{"compound": "trigonal LiSi(CN2)N", "space_group": "P3m1", "method": "DFT-HSE06", "calculated electronic band gap [eV]": 3.16}
{"compound": "monoclinic K4HfTiO6", "space_group": "Cm", "method": "DFT-HSE06", "calculated electronic band gap [eV]": 5.40}